First-principles data

formula, symmetry, case, functional, remark, result
m-HfO2, -, "defect pair of La incorporated on the Hf sublattice and interstitial Cu, charge -1, spin 1/2, about C1 symmetry, nucleus: O with 4 Hf at 2.10 to 2.26 Å, 2.88 Å from the atom with the most spin", PBEsol on HSE06 geometries, this charge is never the stable one, isotropic ¹⁷O hyperfine coupling a -9.83 MHz; axial ¹⁷O hyperfine coupling b (A∥ = a + 2b) -6.83 MHz; quadrupole coupling eQVzz/h of ¹⁷O -0.62 MHz; net spin on the atom (in its Voronoi cell) 0.060 electrons
m-ZrO2, -, "defect pair of Nb incorporated on the Zr sublattice and Sr incorporated on the Zr sublattice, charge -2, spin 1/2, about C1 symmetry, nucleus: O with 1 Nb at 2.04 Å and 2 Zr at 2.08 to 2.14 Å, 2.04 Å from the atom with the most spin", r2SCAN on HSE06 geometries, in a test radical the isotropic part was over 25% off the all-electron value, isotropic ¹⁷O hyperfine coupling a -0.48 MHz; axial ¹⁷O hyperfine coupling b (A∥ = a + 2b) -3.25 MHz
ZrHfO4, "Pc, monoclinic", "defect pair of Y incorporated on the Zr sublattice and Y incorporated on the Zr sublattice, polar orthorhombic phase, Hf and Zr in alternate (001) planes, charge -1, spin 1/2, about C1 symmetry, nucleus: O with 2 Hf at 2.09 to 2.12 Å and 1 Zr at 2.22 Å, 2.71 Å from the atom with the most spin", DD-PBE0 on HSE06 geometries, this charge is never the stable one, isotropic ¹⁷O hyperfine coupling a -8.06 MHz; axial ¹⁷O hyperfine coupling b (A∥ = a + 2b) -9.66 MHz; quadrupole coupling eQVzz/h of ¹⁷O 0.84 MHz; net spin on the atom (in its Voronoi cell) 0.055 electrons
α-Al2O3, "R-3c, rhombohedral", "defect pair of N incorporated on the O sublattice and interstitial Cu, charge +1, spin 1/2, about C1 symmetry, nucleus: O with 4 Al at 1.92 to 2.09 Å and 1 Cu at 2.04 Å, 2.04 Å from the atom with the most spin, mean of 2 alike", r2SCAN on HSE06 geometries, in a test radical the isotropic part was over 25% off the all-electron value, isotropic ¹⁷O hyperfine coupling a -17.0 MHz; axial ¹⁷O hyperfine coupling b (A∥ = a + 2b) -6.73 MHz